First-principles data

MnFe3Co2 in #65
functional: GGA-PBEsol
net magnetic moment μ: 2.13 μB per atom

MnAuAg(110) slab in #107, 11.8 Å thick film
functional: HSEsol
net magnetic moment μ: 1.53 μB per atom

MnTa2S6 in C2/m
functional: SOGGA
net magnetic moment μ: 0.13 μB per atom

MgMnPd6(100) slab in #107, 3.9 Å thick film
functional: r²SCAN
net magnetic moment μ: 0.61 μB per atom

Mn3Sn, (10-10)-cut slab, thickness ≈ 9 Å, Pb substituted for the outermost Sn
functional: GGA-PBEsol
remark: doubtful
net magnetic moment μ: 0.80 μB per atom

Co2PdSi2(100) slab in #127, 6.6 Å thick film
functional: WC
net magnetic moment μ: 0.17 μB per atom

FeCoSi in #62
functional: PBEsol+SOC
net magnetic moment μ: 0.60 μB per atom

PdNi4 in #87
functional: GGA-PBEsol
net magnetic moment μ: 0.58 μB per atom

UNi2 in P63/mmc
functional: r²SCAN
net magnetic moment μ: 0.47 μB per atom
experimental value: saturation moment per atom = 0.04 μB

VIrAl2(110) slab in #225, 4.3 Å thick film
functional: LDA
net magnetic moment μ: 0.00 μB per atom

MnGe2(100) slab in #140, 11.7 Å thick film
functional: GGA-PBEsol
net magnetic moment μ: 0.48 μB per atom

Rh2Co3Ni in #156
functional: PBEsol+SOC
net magnetic moment μ: 1.02 μB per atom

RhCo, (110)-cut slab, t_film ≈ 9 Å, surface ∥ parent {100}_cubic, outermost Co → Ni
functional: HSE
net magnetic moment μ: 1.38 μB per atom

MnNi3Ga2(10-10) slab in #164, 7.0 Å thick film
functional: LDA
net magnetic moment μ: 0.70 μB per atom

Co4Ni in C2/m, (100) surface, 10.6 Å film
functional: MS-PBEl
net magnetic moment μ: 1.58 μB per atom

VCrCl4I2 in #12
functional: rVV10
remark: not the ground state
net magnetic moment μ: 0.62 μB per atom